DFT results

formula  symmetry  case  theory  average potential for zinc uptake down to 0.05 V [V]  Zn storage capacity down to 0.05 V [mAh/g]  relative volume change upon reaction with zinc down to 0.05 V [%]
MnNi2  I41/amd  metal: Zn, role: anode  r2SCAN meta-GGA  0.07  3733  477